Calculated properties

At the MS-B86bl level, ordered CsCuTe0.5Se0.5 (Pm) (remark: doubtful: it includes the strain energy of another functional's geometry) shows an energy of mixing ΔE_mix (reference states: CsCuSe and CsCuTe, both in space group Cmcm) of 3.552 meV atom⁻¹.